[r²SCAN+rVV10] 3R-stacked bilayer WSe2 (AbA BcB), sites lettered from the bottom, anions in capitals, doped by two symmetric gates, carriers at 300 K, atoms held fixed, steps are vacuum above minus below, each extrapolated to the plane midway between the outermost atoms (remark: this method missed its lab check): out-of-plane potential step at electron sheet concentration n_s = 3×10¹³ cm⁻² = -13.9 mV
[rev-vdW-DF2 with spin-orbit coupling] a 3-layer stack of MoS2 in AbA BcB AbA stacking, sites lettered from the bottom, anions in capitals, doped by two symmetric gates, carriers at 300 K, atoms held fixed, steps are vacuum above minus below, each extrapolated to the plane midway between the outermost atoms (remark: the same calculation in r2SCAN+rVV10 missed its lab check): out-of-plane potential step at electron sheet concentration n_s = 3×10¹³ cm⁻² = 0.0 mV
[LDA] 4-layer stack of InSe in AbbA BccB AbbA BccB stacking, sites lettered from the bottom, anions in capitals, doped by two symmetric gates, carriers at 300 K, atoms held fixed, steps are vacuum above minus below, each extrapolated to the plane midway between the outermost atoms (remark: the same calculation in r2SCAN+rVV10 missed its lab check): out-of-plane potential step at electron sheet concentration n_s = 3×10¹³ cm⁻² = -16.0 mV